DFT results

ZnTe (space group F4̄3m), shear displacement of 1/6[112̄] across the (111) slip plane, glide-set plane, n-type with a carrier density of 2×10²⁰ cm^-3 | PBEsol on r²SCAN geometries (remark: not checked against measurements) | unstable stacking fault energy (relaxed only along the normal): 660 mJ/m² | fault energy after the whole slip (relaxed only along the normal): 22.9 mJ/m²
free pair of neutral calcium and technetium atoms, lowest electronic state found, relative to the separated-atom limit | scalar-relativistic r²SCAN (remark: not checked against measurements; r2SCAN's free Tc atom has a configuration that isn't the lowest in CCSD(T)) | interaction energy (1.5 Å apart): 9.529 eV | interaction energy (1.6 Å apart): 5.195 eV | interaction energy (1.8 Å apart): 1.223 eV | interaction energy (2 Å apart): -0.433 eV | interaction energy (2.2 Å apart): -1.094 eV
free pair of neutral helium and tantalum atoms, lowest state found, φ defined by V(r) = (Z_1Z_2e²/4πε_0r)φ(r) | scalar-relativistic r²SCAN (remark: not checked against measurements; lacks spin-orbit coupling, which matters here) | screening function (3.25 Å apart): 8.12e-05
indium zinc oxide (amorphous, 1 In per 3 Zn), O atom (bonded to 4 Zn; 2.72 Å from the defect) at an O vacancy (charge 0; the missing O was bonded to 1 In and 3 Zn; nearest metals Zn at 1.6 Å, Zn at 1.8 Å, In at 1.9 Å, Zn at 3.1 Å and Zn at 3.2 Å) | DFT-r2SCAN (remark: such values missed their lab check; a learned potential made the glass; it may ionize in a larger cell) | quadrupole coupling C_Q of ¹⁷O: -1.42 MHz | field-gradient asymmetry η: 0.74
TaN (space group P6̄m2), WC-type structure, in hydrostatic tension | RPBE (remark: not checked against measurements; in r2SCAN an instability sets in before the peak) | ideal hydrostatic tensile strength (first peak of the true stress): 52.4 GPa | engineering mean linear strain at the peak stress: 16 %
gaseous MoCl(PMe3)2, name: chlorobis(trimethylphosphine)molybdenum | PBE0-D3(BJ)//ωB97X-D3(BJ) (remark: not checked against measurements) | vertical ionization energy: 5.41 eV | adiabatic ionization energy: 5.06 eV | vertical electron affinity: 0.15 eV | adiabatic electron affinity: 0.44 eV | anion vertical detachment energy: 0.71 eV
1st TS for Y-O cleavage with HF₂⁻(aq) as the etching species and the YCl₂(H₂O)-OY(OH)₂(H₂O) cluster standing in for Y₂O₃, 3 further explicit waters, etchant at 1 mol/L, a path on which the metal first binds the new group; at this point: Y-F forms | ωB97M-V/SMD//B3LYP-D4 | Y-O Wiberg bond order (bond to the leaving group): 0.45 | intrinsic atomic orbital charge on the central Y: 1.24 e | intrinsic atomic orbital charge on the leaving O: -0.84 e | Y-F Wiberg bond order (forming bond): 0.12
Rh(CH₃CH(CH₂)CH₃)Cl₂(ad) → RhCl₂(ad) + CH₃CH(CH₂)CH₃(ad) on RhAl(110) (Al/Rh termination) | rev-vdW-DF2 (remark: this method puts whole depositions too far uphill) | reaction energy (each species adsorbed separately): -0.16 eV
polar orthorhombic (Pca21) ZrO2 with Sc on 6.25% of the cation sites and compensating vacancies on 1.56% of the O sites, (001) film at +2% biaxial strain, one quasi-random Zr30Sc2O63 cell | DFT (LDA) (remark: not checked against measurements) | mean static permittivity (at fixed strain): 26.4 | static permittivity normal to the film (at fixed strain): 27.5 | mean optical permittivity: 5.44 | static permittivity along the long axis a (at fixed strain): 22.5 | static permittivity along b (at fixed strain): 29.2 | static permittivity along the polar axis c (at fixed strain): 27.5
α-quartz SiO₂ (space group P3₂21), defect pair of boron incorporated on the silicon sublattice and a sodium interstitial defect, charge 0, C1 symmetry, local vibrational mode: the highest of 3, mostly of atoms other than the defect's B, in a phonon gap | RPBE at r²SCAN's lattice (remark: its lab check passed, but had no case like this) | harmonic wavenumber: 952 cm-1
4H-SiC, tantalum interstitial defect, net magnetization 1 μB (q = +4), 0 μB (q = +3) | DFT-r2SCAN (remark: the same atoms are lower as another defect; an unsure charge correction; one charge would lose its carrier to a band; such values missed their lab check) | emission width at 0 K (electron capture at charge +4): 0.33 eV
polar orthorhombic (Pca21) HfO2 with In on 6.25% of the cation sites and compensating vacancies on 1.56% of the O sites, (001) film at 0% biaxial strain, one quasi-random Hf30In2O63 cell, single domain, axis 1 the long one and 3 along the polarization as counted from fluorite | DFT (LDA) (remark: not checked against measurements) | elastic constant C11: 409 GPa | elastic constant C22: 405 GPa | elastic constant C33: 402 GPa | elastic constant C23: 141 GPa | elastic constant C13: 135 GPa | elastic constant C12: 169 GPa
interstitial W in amorphous MoN, inserted into the largest voids, then relaxed, average over sites | PBEsol on r²SCAN geometries (remark: not checked against measurements; a learned potential made the glass) | solution energy (against bulk W): 0.25 eV
gaseous VCl4, name: vanadium tetrachloride | ωB97X-D3(BJ) | zero-point energy: 0.158 eV | lowest harmonic wavenumber: 74 cm-1 | highest harmonic wavenumber: 537 cm-1
Mo (space group Im3̄m), surface step with line direction [010] on the (100) plane, unreconstructed, monatomic step, from vicinal (501), terrace width 7.8 Å | DFT-PBEsol | lowering of the step energy by relaxation (per period): 81 meV | number of missing neighbours per period (within 3.25 Å, beyond the terraces'): 1 | step period: 3.13 Å | step height: 1.56 Å
NH₃(a) → NH₂(a) + H(a) on the Pt(111) facet | harmonic transition-state theory on optB88-vdW//rev-vdW-DF2 (remark: the same calculation in rev-vdW-DF2 missed its lab check on barriers) | log10 of the forward rate constant in s⁻¹ (200 °C): -0.3 | log10 of the forward rate constant in s⁻¹ (300 °C): 1.9 | log10 of the forward rate constant in s⁻¹ (400 °C): 3.5 | log10 of the backward rate constant in s⁻¹ (300 °C, per site at unit coverages): 7.5 | log10 of the reaction probability per collision from the gas (300 °C): -4.0
Rh(CH3C(O)CHC(CH2)O)(acac) adsorbed on Rh(111) precovered with 2.5 I per nm², 1.57 nm² cell, acac: acetylacetonate | RPBE//rev-vdW-DF2 (remark: the same calculation in rev-vdW-DF2 missed its lab check on clean surfaces) | formation energy (against Rh(s), CH4(g), H2O(g) and H2(g)): 14.85 eV | change in adsorption energy from the clean surface (positive if weaker): 0.64 eV
free pair of neutral nitrogen and hafnium atoms, lowest electronic state found, relative to the separated-atom limit | scalar-relativistic r²SCAN (remark: not checked against measurements; lacks spin-orbit coupling, which matters here) | interaction energy (1.4 Å apart): -1.753 eV | interaction energy (1.5 Å apart): -4.160 eV
diamond (C), nitrogen interstitial defect, charge-neutral paramagnetic centers with 1 unpaired electron, N_def = 1×10^20 cm^-3 | PBEsol (partly with r²SCAN force constants) + T-matrix and Boltzmann transport (remark: the same calculation in r2SCAN missed its lab check; leaves out scattering by the defect's spin or reorientation; from a small supercell, whose images affect the defect strongly) | lattice thermal conductivity at 200 K: 1780 W/(m K) | lattice thermal conductivity at 400 K: 632 W/(m K) | lattice thermal conductivity at 600 K: 489 W/(m K)
Ni at the Σ7 (21-30)[0001] symmetric tilt grain boundary in hcp Ru, substituting for Ru, 1.64 solute atoms per nm² | r²SCAN + Landauer transport (remark: this method missed its lab check on pure metals' clean boundaries; may not be converged) | specific resistance added to the clean boundary's: -0.005 fΩ m² | specific resistance: 0.571 fΩ m² | mean electron reflection probability: 45.5 % | Landauer conductance per area: 0.7984 ×10¹⁵ S/m²
InGaZnO₄ in the amorphous phase, H atom (neighbours Ga at 1.55 Å (which has 2 O); nearest O at 1.77 and 2.83 Å) at an O vacancy holding one H (charge 0; as H on metal; the missing O was bonded to 1 In, 1 Ga and 1 Zn; nearest metals Ga at 1.6 Å, In at 1.8 Å, Ga at 2.6 Å, Ga at 3.5 Å and Ga at 3.6 Å) | HSE06 on r²SCAN geometries (remark: not checked against measurements; a learned potential made the glass; the structure isn't a minimum in HSE06; this form is never the stable one in HSE06) | isotropic ¹H hyperfine coupling: 265 MHz | principal ¹H hyperfine value (smallest in size): 262 MHz | principal ¹H hyperfine value (middle in size): 262 MHz | principal ¹H hyperfine value (largest in size): 271 MHz
gas-phase reaction MoH2Cp2 + cyclo[OSiH2OSiH2OSiH2OSiH2] → MoH(OSiH2OSiH2OSiH2OSiH3)Cp2, second reactant: a molecular model of a siloxane ring of four Si; surface modeled: silica | transition-state theory with Eckart tunneling on ωB97M-V//ωB97X-D3(BJ) (remark: not checked against measurements; part of the path wasn't followed, so the barrier may be higher) | log10 of the rate constant in cm³ molecule⁻¹ s⁻¹ (100 °C, high-pressure limit): -44.1 | log10 of the rate constant in cm³ molecule⁻¹ s⁻¹ (200 °C, high-pressure limit): -38.2 | log10 of the rate constant in cm³ molecule⁻¹ s⁻¹ (300 °C, high-pressure limit): -34.3 | log10 of the rate constant in cm³ molecule⁻¹ s⁻¹ (400 °C, high-pressure limit): -31.5
gas-phase dissociation AlH2(iPr) → AlH(iPr) + H | ωB97M-V//ωB97X-D3(BJ) (remark: not checked against measurements) | bond dissociation energy at 0 K: 3.62 eV
bare (001) face of TiSi₂ in the C54 structure (Strukturbericht notation), HfCl4 adsorbed, 1.57 nm² of surface per supercell | optB88-vdW//r²SCAN+rVV10 (remark: not checked against measurements; the slab has a lower form) | molecular adsorption energy (negative if bound): -3.30 eV
amorphous In-Ga-Zn-O (In:Ga:Zn = 2:3:1), O atom (neighbours Ga at 1.84 Å (which has 4 O), In at 2.12 Å (4 O), In at 2.24 Å (6 O); 3.26 Å from the defect) at an O vacancy (charge +1; the missing O was bonded to 2 In and 1 Ga; nearest metals In at 1.7 Å, Ga at 1.8 Å, In at 2.5 Å, Ga at 2.9 Å and Zn at 3.0 Å) | LAK on r²SCAN geometries (remark: not checked against measurements; a learned potential made the glass; this form is never the stable one in HSE06) | isotropic ¹⁷O hyperfine coupling: -48.4 MHz | principal ¹⁷O hyperfine value (smallest in size): -34.4 MHz | principal ¹⁷O hyperfine value (middle in size): -34.8 MHz | principal ¹⁷O hyperfine value (largest in size): -76.1 MHz
aqueous-phase scission of the silicon–oxygen bond in SiF₃-OSiH₃ (a molecular model for SiO₂) by HF, 3 additional explicit H₂O, etchant at 1 mol L⁻¹, associative reaction path | ωB97M-V/SMD//B3LYP-D4 (remark: this method missed its lab check) | gas-phase electronic part of the Gibbs energy barrier at 25 °C: -4.3 kJ/mol | continuum solvation part of the Gibbs energy barrier at 25 °C: -17.0 kJ/mol | zero-point part of the Gibbs energy barrier at 25 °C: 3.9 kJ/mol | thermal enthalpy part of the Gibbs energy barrier at 25 °C: -0.6 kJ/mol | entropic (-TΔS) part of the Gibbs energy barrier at 25 °C: 51.7 kJ/mol
gas-phase reaction Si(CH3)3(NHSi(CH3)3) + cyclo[CH2SiH2CH2SiH2] → Si(CH3)3(CH2SiH2CH2SiH2NHSi(CH3)3), second reactant: a molecular model of a carbosilane ring of two Si; surface modeled: a low-k organosilicate | ωB97X-D3(BJ) | activation entropy at 298 K and 1 bar (from separated reactants, singlet path): -221.8 J/(mol K) | zero-point contribution to the activation enthalpy (from separated reactants, singlet path): 14.3 kJ/mol
hexagonal GaN, gallium–nitrogen divacancy, minimum-energy configuration at every charge state | DD-r²SCAN (remark: not checked against measurements) | relaxation volume (charge -1, Fermi level at the valence band top): -1.9 Å³ | relaxation volume (charge -1, Fermi level at the conduction band bottom): -8.0 Å³ | slope of the formation energy with tensile biaxial strain in the (001) plane (charge -1, Fermi level at the valence band top): 55 meV/% | slope of the formation energy with tensile strain under uniaxial stress along [100] (charge -1, Fermi level at the valence band top, minimum over orientations): -6 meV/% | slope of the formation energy with tensile strain under uniaxial stress along [100] (charge -1, Fermi level at the valence band top, maximum over orientations): 64 meV/%
first transition state in the aqueous cleavage of the Si-H bond of SiH-H on an edge of a ten-atom cage cut from silicon and capped with H, as on a (100) face (a cluster model of silicon) by OH⁻, 3 further explicit waters, etchant at 1 mol/L, associative path; at this point: Si-O forms | B3LYP-D4/C-PCM | Si-H distance (bond to the leaving group): 1.532 Å | magnitude of the imaginary frequency: 121 cm-1 | Si-O distance (forming bond): 2.359 Å | angle between the forming bond and the bond to the leaving group: 172 degrees
free pair of neutral chromium and copper atoms, lowest-lying state found, central collision (b = 0), energy in the centre-of-mass frame | scalar-relativistic ωB97M-V (remark: not checked against measurements) | distance of closest approach (at 1 eV): 1.787 Å | distance of closest approach (at 3 eV): 1.659 Å | distance of closest approach (at 10 eV): 1.437 Å | distance of closest approach (at 30 eV): 1.198 Å | distance of closest approach (at 100 eV): 0.941 Å | distance of closest approach (at 300 eV): 0.720 Å
atomic Ni adsorbed on an L1_2 Ni₃Si(110) slab ending in a mixed Ni–Si layer, ideal surface with the energetically preferred termination | RPBE (remark: the same calculation in r2SCAN missed its lab check on pure metals' adatoms; uses lower magnetic states in which it wasn't relaxed) | migration barrier (along [001]): 1.05 eV | activation energy of diffusion, formation plus migration (along [001], stoichiometric crystal at 300 °C): 1.35 eV | migration barrier (across [001]): 1.05 eV | activation energy of diffusion, formation plus migration (across [001], stoichiometric crystal at 300 °C): 1.35 eV
reaction Co(CO)3(NO)(g) + 9/2 SiH2I2(g) → CoSi2(s) + 5/2 SiI2(g) + 3 CO(g) + NH3(g) + H2O(g) + 4 HI(g) | ωB97M-V with measured sublimation enthalpies and rev-vdW-DF2's formation energy of the solid (remark: this method missed its lab check) | reaction enthalpy at 298 K: 0.87 eV